Calculated properties

| Formula | Space group | System | Method | Remark | Result |
|---|---|---|---|---|---|
| ScAlN2 | P3m1 | on the lattice of GaAlN2 | PBE | without LO-TO splitting | highest zone-center phonon frequency 757 cm⁻¹ |
| Hg5Zn3S7Se | No. 156 | biaxially strained by -1% in the (11-20) plane | PBE | - | energy relative to the unstrained cell 1.315 meV/atom; mean in-plane stress, positive in tension -0.812 GPa |
| Ge9Si7 | P3m1 | +1.5% biaxial strain in the (10-10) plane | PBE | - | volume 22.7 Å³ per atom |
| CdI2-type manganese iodide | - | under an applied pressure of 8 GPa | rev-vdW-DF2 | not the ground state | change in volume -18.95 % |
| In2GaAlS6 | No. 187 | - | MACE-MPA-0+D3(BJ) (machine-learned potential) | - | bulk modulus 91 GPa |
| Sc4SeTe5 | No. 166 | - | optB88-vdW | - | calculated smallest direct gap 0.881 eV |
| Mg3PdCu8 | No. 115 | - | EAM (force field) | without LO-TO splitting | highest zone-center phonon frequency 315 cm⁻¹ |
| SrCaScReO6 | F-43m | - | vdW-DF2 | doubtful: it includes the strain energy of another functional's geometry | formation energy -2.97 eV per atom |